crystal & space group & case & method & remark & result \\
\hline
HfMo2N3 & P6322 & - & HISS & - & DOS near EF (about ±0.4 eV) 0.316 states/eV per atom \\
strontium stannate (SrSnO3) & Imma, No. 74 & point defect Mo_Sn, substituted fraction x = 1/8 & rMS-RPBEl & - & net spin magnetisation per cell 2 μ_B \\
Na3AsS4 & Pmn21 & - & DFT-PBEsol & - & atomic volume 26.9 Å³ per atom \\
stannite-type Cu2ZnSiTe4 & - & point defect Ni_Zn, substituted fraction x = 1/4 & MACE-MPA-0 (machine-learned potential) & - & substitution energy 0.86 eV \\
ordered InP0.4As0.6 & I-4m2, No. 119 & (100) slab, film 6.4 angstroms in thickness & DFT-PBEsol & - & VBM depth below vacuum 4.98 eV \\
ZnSn4 & Ccce & (110) surface, 11.3 Å film & DFT-HSE06 & doubtful: it includes the strain energy of another functional's geometry & E_surf 0.33 J/m2 \\
In6AsSb5 & C2, No. 5 & neutral point defect V_Sb (site 3 of 5), supercell size: 36 atoms & DFT-HSE06 & - & theoretical largest spacing between adjacent energy levels near the Fermi level 0.449 eV; theoretical E_gap (HOMO-LUMO) 0.000 eV \\
γ-MoNi3 & - & (001) slab, film 13.2 angstroms in thickness & PET-OMat-S (machine-learned potential) & - & E_surf 2.75 J/m2 \\
Ba2IrO4 & I4/mmm, No. 139 & point defect Ca_Ba, substituted fraction x = 1/10 & MACE-MPA-0 (machine-learned potential) & - & substitution energy 0.03 eV \\
L12 CrPt3 & - & point defect Co_Pt, substituted fraction x = 1/24 & HSEsol & doubtful: the cells may be in different spin or electronic states, so their differences needn't come from the stated change & DOS near EF (about ±0.4 eV) 0.548 states/eV per atom; spin polarization near EF 24.67 %; net spin magnetisation per cell 29.21 μ_B \\
cadmium silicon phosphide (CdSiP2) & I-42d, No. 122 & point defect Sb_Si, substituted fraction x = 1/8 & PET-OMat-S (machine-learned potential) & - & substitution energy 1.76 eV \\
YScPd & P-62m, No. 189 & (10-10) slab, film 12.2 angstroms in thickness & r2SCAN+SOC & doubtful: it includes the strain energy of another functional's geometry & E_surf 1.27 J/m2 \\